monoclinic Au₄ZrLu in C2/m / DFT (PBEsol) / theoretical band-gap energy 0.0 eV
orthorhombic Si₃C₂Ge (100) in Imm2, 6.4 Å slab / DFT (PBE) / electron affinity χ 4.7 eV
cubic CuTe (110) in Fm3̄m, 7.6 Å slab / DFT (PBEsol) / density of states N(E) averaged over approximately EF ± 0.2 eV 0.625 states/eV per atom
YScN2 in C2/m / DFT-LDA (remark: doubtful: it includes the strain energy of another functional's geometry) / heat of formation -2.4 eV per atom
orthorhombic Ga₂InP₃ (010) in Imm2, 17.7 Å slab / DFT (PBEsol) / electron affinity χ 4.5 eV
orthorhombic In₂AuCu₂Ag₃ in Pmm2 / DFT (PBEsol) / heat of formation 0.1 eV per atom
orthorhombic In₂PdNiZr₄Zn₂ in Amm2 / SCAN (remark: doubtful: it includes the strain energy of another functional's geometry) / heat of formation -0.6 eV per atom
GaIn₅Se₆, neutral Ga-on-Se antisite (Ga_{Se}) (site 5 of 6) in a sheet, simulation box of 36 atoms / HSE06 hybrid DFT (remark: doubtful) / ionisation energy 5.3 eV